Computed values

r²SCAN+rVV10 shifted to the HSE06 gap run on orthorhombic C6H4CdN2O4S3 in #19 finished: direct absorption edge (α = 1 μm⁻¹) = 4.11 eV, computed blueshift of the absorption onset from the bandgap = 0.17 eV, direct absorption edge (α = 10 μm⁻¹) = 4.13 eV, direct contribution to the absorption coefficient at 589 nm = 0.00 per μm, photovoltaic efficiency limit of a 0.5 μm film from direct optical transitions = 0.0 %
r²SCAN run on orthorhombic Sc3P2 in #62 finished: intraband plasma frequency = 2.00 eV, Fermi velocity vF (rms) = 2.01 ×10⁵ m/s, figure of merit ρ0λ = 26.6 ×10⁻¹⁶ Ω m², lowest plasma frequency ωp = 1.60 eV, maximum plasma frequency = 2.39 eV, resistivity × MFP along the best axis = 18.4 ×10⁻¹⁶ Ω m²
r²SCAN+rVV10 run on orthorhombic S in #20 finished: compression modulus = 12 GPa [experiment: S (Fddd): bulk modulus 7.8 GPa (298 K)]
r²SCAN+U shifted to the HSE06 gap run on rhombohedral Mn2Sr3O8 in #166 finished: direct absorption edge (α = 1 μm⁻¹) = 3.64 eV, computed blueshift of the absorption onset from the bandgap = 0.01 eV, direct absorption edge (α = 10 μm⁻¹) = 3.76 eV, direct contribution to the absorption coefficient at 589 nm = 0.00 per μm, photovoltaic efficiency limit of a 0.5 μm film from direct optical transitions = 0.7 %